Calculated properties

Formula & System & Theory & Remark & Lower bound on the base-10 logarithm of the ratio of uptake rates on nitrided Si and on SiO$_{2}$ at 250 °C & log10 uptake-rate ratio of nitrided Si to SiO$_{2}$, upper limit, at 250 °C \\
\hline
Si(100)-(2×1), with one NH2 and one H on each dimer, and every NH2 on the same side of the row versus amorphous SiO2 with 4.1 OH per nm² & initial uptake of HfCl4 with no inhibitor, precursor at 10 Pa & transition-state theory on optB88-vdW//r²SCAN+rVV10 (no better than guessing on published processes) & r2SCAN+rVV10 missed its lab check on sticking probabilities; first steps on ideal surfaces, not a film's selectivity; one patch of a glass that a learned potential made; the limits are for a further step that takes 1 s or no time; the slab has a lower form; this approach missed its lab check on selectivity; uptake on nitrided Si is rough & -1.3 & 0.0 \\